4H-SiC, substitutional vanadium on the silicon site adjacent to substitutional fluorine on the carbon site, 4H polytype, charge +2, spin 1, on the hexagonal site of C and the quasi-cubic site of Si, about C1 symmetry, nucleus: V with 3 C at 1.99 to 2.03 Å and 1 F at 2.06 Å, part of the defect and with the most spin by r2SCAN on HSE06 geometries (remark: not checked against measurements) => C_Q(⁵¹V) -5.82 MHz
BN (F-43m, #216), substitutional vanadium on the boron site, charge +1, spin 1/2, about D2d symmetry, nucleus: V with 4 N at 1.79 Å, part of the defect and with the most spin by r2SCAN on HSE06 geometries (remark: not checked against measurements) => C_Q(⁵¹V) -6.99 MHz